DFT results

r2SCAN predicts that ordered Hf₀.₅Zr₀.₅C (R-3m) has a theoretical band gap of 0.0 eV.

r2SCAN gives a (20-21)-oriented LaNi₄Ga₆ surface (P-6m2) an adsorption energy of H by r2SCAN of -0.50 eV, an adsorption energy of CO by r2SCAN of -1.846 eV and an adsorption energy of H less that of CO by r2SCAN of 1.34 eV.

r2SCAN predicts that a (100)-oriented rock-salt CsF surface has an ionization energy of 5.7 eV.

r2SCAN gives a (110)-oriented TaGa₃ surface (I4/mmm) a work function of 4.0 eV.

r2SCAN+rVV10 predicts that a (010)-oriented LiAlTeSe surface (Cc) has a semilocal electron affinity of 3.27 eV and a semilocal ionisation energy of 6.02 eV.

r2SCAN gives Zr4AlC2 (Cmcm) a net magnetic moment of 0.0 μB/atom.

r2SCAN predicts that a dilute Mg impurity in V₈C₇ (P4₃32) has a heat of solution of Mg of 1.19 eV, a heat of solution of Mg at saturation of 1.19 eV and a change of volume by one atom of Mg of 2.4 Å³.

HSE06 gives stibnite-type BiSbSe₃ a theoretical least direct gap of 1.45 eV and a theoretical band gap with spin-orbit coupling of 1.00 eV.

r2SCAN+rVV10 gives Sr₃Zn₄Sn₄ (Immm) a formation energy of -0.5 eV/atom.

the study of doping limits (r2SCAN+rVV10, against HSE06's band edges) gives Zr₃Te₂S₄ (C2/m) a n-type doping limit below the conduction-band bottom of -1.12 eV.

r2SCAN predicts that Ta6Ga5 (P63/mmc) has a bulk modulus of 176 GPa.

r2SCAN gives AcAu₄Zn₆ (P-6m2) a formation energy of -0.4 eV/atom.

r2SCAN+U predicts that cadmium ferrite (CdFe₂O₄) has a theoretical band gap of 2.4 eV. As measured, CdFe2O4 (Fd-3m) has a band gap of 2.3 eV (n-type electrode).

r2SCAN+rVV10 predicts that Sc7Si2Te2 (Imm2) has a shear modulus of 44 GPa and a Young's modulus of 112 GPa.

QSGW with the vertex predicts that ZnSnSbP (Cc) has a band gap by QSGW with the vertex of 0.89 eV and a least direct gap by QSGW with the vertex of 0.89 eV.

HSE06 predicts that CdAl₄As₄Se (R3m) has a complexity factor of the holes in HSE06 of 1.0, a hole mass in HSE06, in the lightest direction of 0.47 mₑ, a hole mass in HSE06, in the heaviest direction of 2.53 mₑ, a least vertical distance from the holes' band to the next, near its edge, in HSE06 of 0.06 eV, an assured complexity factor of the holes in HSE06 of 1.0 and an assured density-of-states mass of the holes in HSE06 of 0.63 mₑ.